Computed values

## NaLiTaVO6 in R3
PET-OMAD-S+D3(BJ) (machine-learned potential) results
mean atomic volume: 10 Å^3/atom

## AuB3O6 in C2, on the lattice of LaB3O6
MACE-MPA-0 (machine-learned potential) results
minimum optical phonon frequency ω_min at the Γ point (imaginary modes negative): 66.90 cm⁻¹

## monoclinic zirconium(IV) oxide in #14, +3% (001) biaxial strain, out-of-plane dimension fixed
GGA-PBE results
remark: doubtful
hole effective mass mh* harmonically averaged over directions: 2.574 m_e

## Si3Ge2Sn in P3m1
DFT-LDA results
formation energy: 0.1 eV per atom

## ordered Hf0.5Zr0.5MoN2 in #25
SevenNet-0 (machine-learned potential) results
remark: without LO-TO splitting
top zone-centre optical mode: 588 cm⁻¹

## Ga5AlP5As in #8
HSE06@PBE results
computed electronic band gap: 1.2 eV

## HgZn7Se4S4 in Pm, +2% biaxial strain in the (001) plane, other dimensions held
GGA-PBEsol results
hole effective mass mh* harmonically averaged over directions: 0.306 m_e

## LaCeCu2Sn2 in #187
RPBE results
remark: doubtful
electronic DOS in a window of about ±0.4 eV centered on the Fermi energy: 1.209 states/eV per atom
spin polarization near the Fermi level: 50.79 %